The F-Si pair (F_i–Si_C) in 4H-silicon carbide (4H polytype, charge 0, spin 1/2, on the hexagonal site of C, about Cs symmetry, nucleus: Si with 3 C at 1.84 to 1.91 Å, 1 F at 2.07 Å and 1 Si at 2.22 Å, 2.22 Å from the atom with the most spin) was studied in HSE06 (remark: this charge is never the stable one), where its integrated spin magnetization in the atom's Voronoi volume equals 0.082 electrons, its PAW-sphere s spin population of the atom equals 0.006 electrons, its spin-up minus spin-down p occupation in the atom's PAW sphere equals 0.040 electrons and its atomic d spin population ρ_d (PAW sphere) equals 0.006 electrons.
Within PBEsol on HSE06 geometries, Sc on Hf's site next to W on Hf's site in monoclinic HfO2 [P21/c] (charge 0, spin 1/2, about C1 symmetry, nucleus: Sc with 7 O at 2.05 to 2.31 Å, part of the defect, 3.26 Å from the atom with the most spin) is found to have an integrated spin magnetization in the atom's Voronoi volume of 0.003 electrons.
A Zn-on-Hf substitution (ZnHf) in ordered Hf0.5Zr0.5O2 [Pc] (polar orthorhombic phase, Hf and Zr in alternate (001) planes, charge -1, spin 1/2, about C1 symmetry, nucleus: Hf with 7 O at 2.02 to 2.26 Å, 2.26 Å from the atom with the most spin) was studied in HSE06 (remark: this charge is never the stable one), where its integrated spin magnetization in the atom's Voronoi volume equals -0.011 electrons, its spin-up minus spin-down p occupation in the atom's PAW sphere equals -0.001 electrons and its atomic d spin population ρ_d (PAW sphere) equals -0.011 electrons.
The Cr-Au pair (Cr_i–Au_Si) in diamond cubic silicon [Fd-3m] (charge +1, spin 1, about C3v symmetry, nucleus: Si with 4 Si at 2.34 to 2.35 Å, 4.82 Å from the atom with the most spin, mean of 3 alike) was studied in PBEsol on HSE06 geometries (remark: may be spin-contaminated), where its integrated spin magnetization in the atom's Voronoi volume equals 0.010 electrons.